Calculated properties

1. wurtzite AlN in P63mc, Si on Al's site next to Ti on Al's site, charge +1, spin 1/2, about C1 symmetry, nucleus: N with 3 Al at 1.87 to 1.88 Å and 1 Ti at 2.06 Å, 2.06 Å from the atom with the most spin: r2SCAN on HSE06 geometries (remark: in a test radical the isotropic part was over 25% off the all-electron value) isotropic ¹⁴N hyperfine coupling a -1.42 MHz, axial ¹⁴N hyperfine coupling b (A∥ = a + 2b) 1.27 MHz
2. cubic BN, C<sub>N</sub>–Si<sub>B</sub>, charge +1, spin 1/2, about C3v symmetry, nucleus: N with 4 B at 1.56 Å, 4.95 Å from the atom with the most spin, mean of 3 alike: DD-PBE0 on HSE06 geometries (remark: probably depends on the cell's size) isotropic ¹⁴N hyperfine coupling a 0.93 MHz, axial ¹⁴N hyperfine coupling b (A∥ = a + 2b) 0.96 MHz, quadrupole coupling eQVzz/h of ¹⁴N 0.10 MHz, net spin on the atom (in its Voronoi cell) 0.014 electrons
3. Si2N2O in Cmc21, C on N's site next to C on N's site, charge -1, spin 1/2, about C1 symmetry, nucleus: N with 3 Si at 1.71 to 1.75 Å, 5.53 Å from the atom with the most spin: r2SCAN on HSE06 geometries (remark: in a test radical the isotropic part was over 25% off the all-electron value) isotropic ¹⁴N hyperfine coupling a 5.91 MHz, axial ¹⁴N hyperfine coupling b (A∥ = a + 2b) 0.75 MHz
4. wurtzite GaN in P6<sub>3</sub>mc, hexagonal, Cd<sub>Ga</sub>–P<sub>N</sub>, charge 0, spin 1/2, about Cs symmetry, nucleus: N with 4 Ga at 1.94 to 1.96 Å, 3.17 Å from the atom with the most spin, mean of 2 alike: DD-PBE0 on HSE06 geometries isotropic ¹⁴N hyperfine coupling a 5.93 MHz, axial ¹⁴N hyperfine coupling b (A∥ = a + 2b) 2.54 MHz, quadrupole coupling eQVzz/h of ¹⁴N 0.40 MHz, net spin on the atom (in its Voronoi cell) 0.049 electrons
5. β-Si<sub>3</sub>N<sub>4</sub>, Mg<sub>Si</sub>–O<sub>i</sub>, charge -1, spin 1/2, about Cs symmetry, nucleus: N with 1 O at 1.34 Å, 2 Si at 1.79 Å and 1 Mg at 2.22 Å, 1.34 Å from the atom with the most spin: DD-PBE0 on HSE06 geometries isotropic ¹⁴N hyperfine coupling a 14.6 MHz, axial ¹⁴N hyperfine coupling b (A∥ = a + 2b) 14.9 MHz, quadrupole coupling eQVzz/h of ¹⁴N 4.29 MHz, net spin on the atom (in its Voronoi cell) 0.271 electrons